{"compound": "Mn5Sn3Ge4 (manganese tin germanide)", "space_group": "I4mm, No. 107", "method": "DFT (PBE)", "magnetization M [μB per atom]": 0.75}
{"compound": "intermetallic TaMnRuAl", "space_group": "F-43m, No. 216", "system": "under biaxial strain of -1.5% in the (001) plane", "method": "vdW-DF-cx", "magnetization M [μB per atom]": 0.23}
{"compound": "intermetallic ReMn2Cu3Al6", "space_group": "C2/m, No. 12", "method": "DFT (LDA)", "magnetization M [μB per atom]": 0.38}
{"compound": "RbMgMnF6", "space_group": "Imma", "method": "PBE+U", "magnetization M [μB per atom]": 0.00}
{"compound": "VTe2", "system": "sheet", "method": "DFT (LDA)", "magnetization M [μB per atom]": 0.17}
{"compound": "intermetallic Co3NiCu", "space_group": "R3m, No. 160", "system": "uniaxial ε_[0001] = +1.6%, ε⊥ = 0", "method": "DFT (PBE)", "magnetization M [μB per atom]": 1.10}
{"compound": "ZrVTe8 (zirconium vanadium telluride)", "space_group": "P422, No. 89", "system": "-1% strain applied along the [110] axis", "method": "DFT (PBEsol)", "magnetization M [μB per atom]": 0.07}
{"compound": "YCuCr3O8 (yttrium copper chromium oxide)", "space_group": "P3m1, No. 156", "method": "DFT (r2SCAN)", "magnetization M [μB per atom]": 0.61}